r²SCAN+rVV10 gives one Mg adatom at the triangular-microfaceted B step of the Al(111) surface (remark: this method missed its lab check on metal adatoms) an adsorption energy of the adatom attached to the step from the lower terrace, free-atom reference (negative = bound) of -1.753 eV.